DFT results

According to PBEsol on HSE06 geometries, Ag on C's site in C [Fd-3m] (charge 0, spin 3/2, about Td symmetry, nucleus: Ag with 12 C at 1.90 to 2.58 Å, part of the defect and with the most spin) (remark: transition-metal guests' couplings missed their lab check; the orbital term is left out, and may be large) has an axial component b of the ¹⁰⁷Ag hyperfine tensor (A∥ = A_iso + 2b) of 0.00 MHz.